{"compound": "Mg2IrGe", "space_group": "P6_3/mmc, No. 194", "method": "r²SCAN", "ρ [g/cm^3]": 7.54, "energy relative to competing phases [meV per atom]": -76, "E_coh per atom [eV per atom]": 4.13, "density of states at the Fermi level [per eV per atom]": 0.26}
{"compound": "CuP15(011)", "space_group": "P2_1/c, No. 14", "method": "r²SCAN", "ionization energy [eV]": 5.52}
{"compound": "Pb4Zr3TiO12", "space_group": "Pm, No. 6", "method": "r²SCAN", "electronic contribution to the dielectric constant from r2SCAN": 5.69}
{"compound": "Rb2SrB3CN2", "space_group": "C2, No. 5", "method": "r2SCAN+rVV10", "volume [Å3/atom]": 26.2}
{"compound": "Sc7ZrV7O28(CO4)", "space_group": "Fmm2, No. 42", "method": "HSE06", "net magnetization [μ_B/atom]": 0.00}
{"compound": "Co3Ni2Ga(001)", "space_group": "C2/m, No. 12", "method": "r²SCAN", "surface energy per unit area [J/m²]": 1.66}
{"compound": "UW7Sb16O48", "space_group": "P1, No. 1", "method": "r2SCANh", "ρ [g/cm^3]": 6.80, "energy relative to competing phases [meV per atom]": 12}
{"compound": "SrYRh2", "space_group": "Pmmn", "system": "(001) surface", "method": "PBEsol", "work function Φ [eV]": 2.54}
{"compound": "PbBi2O4(001)", "space_group": "C2/m, No. 12", "method": "r2SCAN+rVV10", "ionization energy [eV]": 4.26}
{"compound": "GaHf4S8", "space_group": "R-3m, No. 166", "method": "r²SCAN", "ΔH_f [eV per atom]": -1.61}
{"compound": "Li5CuO4", "space_group": "C2/m, No. 12", "method": "DD-r2SCANH with spin-orbit coupling", "calculated energy band gap [eV]": 3.57}
{"compound": "Re2O7", "space_group": "P212121", "method": "HSE06", "calculated lowest direct bandgap [eV]": 4.27}